Calculated properties

Within r2SCAN meta-GGA, tetragonal AuBe12 (I4/mmm, tetragonal) is found to have a ρ of 4.44 g/cm³, a decomposition energy (negative if stable) of 128 meV atom⁻¹, an E_coh of 3.68 eV atom⁻¹ and a density of states at the Fermi level of 0.23 per eV per atom. Within r2SCAN meta-GGA, PdSi2P3 (Imm2) is found to have a ρ of 3.86 g/cm³, a decomposition energy (negative if stable) of 20 meV atom⁻¹, an E_coh of 4.24 eV atom⁻¹ and a density of states at the Fermi level of 0.12 per eV per atom. Within r2SCAN+U, monoclinic F8MnZr (C2, monoclinic) is found to have a ρ of 3.75 g/cm³ and a decomposition energy (negative if stable) of 67 meV atom⁻¹. monoclinic copper stannate (Cc, monoclinic) was studied in r2SCAN+rVV10, where its ρ equals 6.92 g/cm³, its decomposition energy (negative if stable) equals 111 meV atom⁻¹ and its E_coh equals 4.61 eV atom⁻¹. orthorhombic Bi3Sc3Si4 (Pmmm, orthorhombic) was studied in r2SCAN+rVV10, where its ρ equals 6.82 g/cm³, its decomposition energy (negative if stable) equals 142 meV atom⁻¹, its E_coh equals 4.35 eV atom⁻¹ and its density of states at the Fermi level equals 0.44 per eV per atom. Ni2Sb2Te5 (C2/m) was studied in r2SCAN+rVV10, where its ρ equals 7.20 g/cm³, its decomposition energy (negative if stable) equals 51 meV atom⁻¹, its E_coh equals 3.26 eV atom⁻¹ and its density of states at the Fermi level equals 0.41 per eV per atom. Within r2SCAN meta-GGA, triclinic In2SrTe6W (P1, triclinic) is found to have a ρ of 5.85 g/cm³, a decomposition energy (negative if stable) of 38 meV atom⁻¹, an E_coh of 3.46 eV atom⁻¹ and a density of states at the Fermi level of 0.04 per eV per atom. hexagonal NO2Ta2 (P-6c2, hexagonal) was studied in r2SCAN meta-GGA, where its ρ equals 11.62 g/cm³, its decomposition energy (negative if stable) equals 45 meV atom⁻¹, its E_coh equals 7.52 eV atom⁻¹ and its density of states at the Fermi level equals 0.01 per eV per atom. monoclinic LaNbS6Sc2 (P2_1/c, monoclinic) was studied in r2SCAN+rVV10, where its ρ equals 4.02 g/cm³, its decomposition energy (negative if stable) equals 69 meV atom⁻¹ and its E_coh equals 5.84 eV atom⁻¹. Within r2SCAN meta-GGA, Ti3Si (Cmcm) is found to have a ρ of 4.39 g/cm³, an E_coh of 5.15 eV atom⁻¹ and a density of states at the Fermi level of 0.824 per eV per atom. Within r2SCAN+U, monoclinic O6SiV2 (P2_1/c, monoclinic) is found to have a ρ of 3.52 g/cm³ and a decomposition energy (negative if stable) of 153 meV atom⁻¹. Within r2SCAN meta-GGA, Ta3V (P21/m) (no spin) is found to have a ρ of 14.37 g/cm³, an E_coh of 7.16 eV atom⁻¹ and a density of states at the Fermi level of 0.77 per eV per atom. NiTi2NbN5 (Cm) was studied in r2SCAN meta-GGA, where its ρ equals 5.41 g/cm³, its decomposition energy (negative if stable) equals 106 meV atom⁻¹ and its E_coh equals 6.03 eV atom⁻¹. Within r2SCAN meta-GGA, rhombohedral zinc metasilicate (R3c, rhombohedral) is found to have a ρ of 5.61 g/cm³, a decomposition energy (negative if stable) of 225 meV atom⁻¹ and an E_coh of 5.20 eV atom⁻¹. Experiment gives ZnSiO3 (ilmenite, R-3) a density of 5.253 g/cm³ (X-ray density, powder X-ray diffraction). monoclinic GaO5Sc2Ti (Cm, monoclinic) was studied in r2SCAN+U, where its ρ equals 3.98 g/cm³, its decomposition energy (negative if stable) equals 50 meV atom⁻¹ and its density of states at the Fermi level equals 0.04 per eV per atom. Sc4N (I-43m) was studied in r2SCAN meta-GGA, where its ρ equals 3.24 g/cm³, its decomposition energy (negative if stable) equals 99 meV atom⁻¹, its E_coh equals 4.96 eV atom⁻¹ and its density of states at the Fermi level equals 0.74 per eV per atom. Ni5Fe6TiO16 (P2/m) was studied in r2SCAN+U, where its ρ equals 5.31 g/cm³ and its decomposition energy (negative if stable) equals 3 meV atom⁻¹. hexagonal Co2Li2NiRh3 (P-6m2, hexagonal) was studied in DFT (PBEsol), where its ρ equals 8.47 g/cm³ and its density of states at the Fermi level equals 0.88 per eV per atom. tetragonal B2In3Ti4 (P4/mmm, tetragonal) was studied in r2SCAN meta-GGA, where its ρ equals 6.54 g/cm³, its decomposition energy (negative if stable) equals 395 meV atom⁻¹, its E_coh equals 4.42 eV atom⁻¹ and its density of states at the Fermi level equals 0.55 per eV per atom. monoclinic Au2O3Zn2 (C2/c, monoclinic) was studied in r2SCAN meta-GGA, where its ρ equals 9.67 g/cm³, its decomposition energy (negative if stable) equals 192 meV atom⁻¹ and its E_coh equals 3.41 eV atom⁻¹. Within r2SCAN+rVV10, monoclinic AlNb2ScTe6 (P2_1/c, monoclinic) is found to have a ρ of 6.14 g/cm³, a decomposition energy (negative if stable) of 65 meV atom⁻¹, an E_coh of 4.37 eV atom⁻¹ and a density of states at the Fermi level of 0.46 per eV per atom. tetragonal Al2AsSb (P-4m2, tetragonal) was studied in r2SCAN+rVV10, where its ρ equals 4.03 g/cm³, its decomposition energy (negative if stable) equals 37 meV atom⁻¹ and its E_coh equals 3.72 eV atom⁻¹. Within r2SCAN+U+rVV10, orthorhombic Al2Ni2O5 (Pmma, orthorhombic) is found to have a ρ of 5.03 g/cm³ and a decomposition energy (negative if stable) of 36 meV atom⁻¹. rhombohedral HfPt6Y (R-3m, rhombohedral) was studied in r2SCAN meta-GGA, where its ρ equals 17.93 g/cm³, its decomposition energy (negative if stable) equals 30 meV atom⁻¹, its E_coh equals 6.66 eV atom⁻¹ and its density of states at the Fermi level equals 0.58 per eV per atom.